r2SCAN+rVV10 run on TaMoSe₃Te [Cm] finished: formation energy per atom = -0.73 eV atom⁻¹
r2SCAN+D3(BJ) run on Ti₂Pt₂S₆TeSe [P1] finished: formation energy per atom = -0.95 eV atom⁻¹
HSE run on TiCoNi₄Al₄ [Cm] (remark: doubtful: it includes the strain energy of another functional's geometry) finished: formation energy per atom = -0.59 eV atom⁻¹
r²SCAN run on ordered Si₀.₅Sn₀.₅ [Fmmm] finished: formation energy per atom = 0.25 eV atom⁻¹
GGA-PBEsol run on Nb₆ON₅ [I4/mmm] finished: formation energy per atom = -1.02 eV atom⁻¹
HSE run on Cd2SnO4 [Pbam] finished: formation energy per atom = -1.35 eV atom⁻¹
SevenNet-0 (machine-learned potential) run on BaIrPtS₆ [P312] finished: formation energy per atom = -0.58 eV atom⁻¹
r²SCAN run on Sn₆S₂SeTe₃ [C2/m] finished: formation energy per atom = -0.32 eV atom⁻¹
r²SCAN run on NbAs₂ [C2/m] finished: formation energy per atom = -0.62 eV atom⁻¹
GGA-PBEsol run on MoCo2 [Cmcm] finished: formation energy per atom = -0.02 eV atom⁻¹
WC run on CsRb₂ScF₆ [Fm3̄m] (remark: doubtful: it includes the strain energy of another functional's geometry) finished: formation energy per atom = -3.22 eV atom⁻¹
DFT-LDA run on Rb₂TiCl₄Br₂ [I4/mmm] (remark: doubtful: it includes the strain energy of another functional's geometry) finished: formation energy per atom = -1.93 eV atom⁻¹
WC run on BaTlSb [P6₃mc] (remark: doubtful: it includes the strain energy of another functional's geometry) finished: formation energy per atom = -0.74 eV atom⁻¹
GAM run on YSc6N7 [Immm] finished: formation energy per atom = -1.23 eV atom⁻¹
HSE run on TiHf₅Zr₃ [P6̄2m] finished: formation energy per atom = 0.06 eV atom⁻¹
vdW-DF-cx run on LuCo2Ge2 [I4/mmm] (remark: doubtful: it includes the strain energy of another functional's geometry) finished: formation energy per atom = -0.56 eV atom⁻¹